elementary step cyclo[CHCHCHCHCHCHCHCH]* → cyclo[CCHCHCHCHCHCHCH]* + H* on η2-phase CuAl(001) with mixed Al/Cu termination (lattice setting b < c < a) / r2SCAN+rVV10//rev-vdW-DF2 (remark: the same calculation in rev-vdW-DF2 missed its lab check; a much lower path may exist) / activation barrier from the adsorbed reactant 2.02 eV / energy of the transition state relative to the gas-phase reactant -0.70 eV